Simulation summary

We ran r2SCAN on orthorhombic Ti$_{3}$MoRh in Cmcm, orthorhombic and found that its E$_{f}$ is -0.45 eV atom⁻¹.
We ran LDA on trigonal KRhSe$_{2}$ in P$\bar{3}$m1, trigonal (remark: doubtful: it includes the strain energy of another functional's geometry) and found that its E$_{f}$ is -0.75 eV atom⁻¹.
When monoclinic ordered Mg0.125Hg0.125Zn0.75Se0.125S0.125Te0.75 in Cm is calculated with SevenNet-l3i5 (machine-learned potential), the E$_{f}$ is -0.55 eV atom⁻¹.
We ran SCAN+rVV10 on monoclinic AuAsTe in C2/m, monoclinic (remark: doubtful: it includes the strain energy of another functional's geometry) and found that its E$_{f}$ is -0.02 eV atom⁻¹.
We ran SevenNet-l3i5 (machine-learned potential) on monoclinic Th$_{2}$PAsO in P2/m, monoclinic and found that its E$_{f}$ is -1.93 eV atom⁻¹.
When SrMgH4 in Cmc21 is calculated with PBEsol, the E$_{f}$ is -0.43 eV atom⁻¹.
When hexagonal Nb$_{2}$Co$_{3}$Al in P6$_{3}$/mmc, hexagonal is calculated with HSE06 (remark: doubtful: it includes the strain energy of another functional's geometry), the E$_{f}$ is 0.08 eV atom⁻¹.
When rhombohedral In$_{2}$Al$_{3}$P$_{3}$Sb$_{2}$ in R3m, rhombohedral is calculated with LDA (remark: doubtful: it includes the strain energy of another functional's geometry), the E$_{f}$ is -0.24 eV atom⁻¹.